Q: What does HISS give for Mg on Hf's site next to a vacancy of O in monoclinic HfO2 [P21/c] (on the O site with 3 Hf neighbours at a mean 2.08 Å, net spin 1 μB at charge +1 and 0 μB at charge 0) (remark: one charge is never the lowest (negative U); the host also self-traps holes; such values missed their lab check)?
A: The vertical photoionization energy (hole release from charge +1) is 2.95 eV.

Q: What does DD-r2SCAN give for a phosphorus dopant on an oxygen site in beta-Ga₂O₃ [C2/m] (at the O site with 3 Ga neighbors (average distance 1.91 Å), spin moment 0 μB in the +3 charge state and 1 μB in the +2 charge state, with the +3 charge state in a metastable structure) (remark: it has rearranged away from the named sites; a lower electronic state was found; one charge is never the lowest (negative U); such values missed their lab check)?
A: The vertical photoionization energy (electron release from charge +2) is 4.68 eV.